| crystal | system | theory | remark | result |
|---|---|---|---|---|
| an O vacancy with 2 N in place of 2 O beside it near the interface of amorphous Al2O3 on β-Ga2O3(-201) | 1.1 Å into the β-Ga2O3 from interface 1 | TASK | one site in one model; a metastable level in HSE06; involves a charge at which two N have bonded as N2 or its anion; the defect moves or rebonds away from this site; includes a wider rearrangement of the stack; the same calculation in HSE06 missed its lab check | ε(+6/+5) − E_VBM(β-Ga2O3) 1.21 eV; ε(+5/+4) − E_VBM(β-Ga2O3) 0.95 eV; ε(+4/+3) − E_VBM(β-Ga2O3) 1.24 eV |
| near-interfacial V_O center in the SiO2 (amorphous)/β-Ga2O3(-201) stack | site 6.1 Å inside β-Ga2O3, measured from interface 1, coordinated by 4 Ga | r2SCAN | one site in one model; a metastable level in HSE06; the same calculation in HSE06 missed its lab check | ε(+1/0) − E_VBM(β-Ga2O3) 1.95 eV |